1. InGaZnO4 (amorphous), Ga atom (bonded to 4 O at 1.80 to 1.89 Å) (the lower in coupling of 2 such), sample 7, generated by quenching, no defect introduced: LAK on r2SCAN geometries (remark: such values missed their lab check; a learned potential made the glass) quadrupole coupling C_Q of ⁷¹Ga -26.2 MHz